Ti2AlN (R-3m) | BEEF-vdW | resistivity times mean free path, ρλ (in the basal plane) 15.94 10⁻¹⁶ Ω m² | resistivity times mean free path, ρλ (along c) 15.46 10⁻¹⁶ Ω m²
B11 TiAu | r2SCAN | resistivity times mean free path, ρλ (in the basal plane) 11.32 10⁻¹⁶ Ω m² | resistivity times mean free path, ρλ (along c) 27.28 10⁻¹⁶ Ω m²
Ti2Ir (I4/mmm) | r2SCAN | resistivity times mean free path, ρλ (in the basal plane) 12.99 10⁻¹⁶ Ω m² | resistivity times mean free path, ρλ (along c) 22.92 10⁻¹⁶ Ω m²
fcc Pd, (111)-plane biaxial strain: +1.5%, cell clamped out of plane | TPSS | resistivity times mean free path, ρλ (in the basal plane) 4.571 10⁻¹⁶ Ω m² | resistivity times mean free path, ρλ (along c) 4.039 10⁻¹⁶ Ω m² | energy relative to the unstrained cell 8.703 meV/atom | mean in-plane stress, positive in tension 5.891 GPa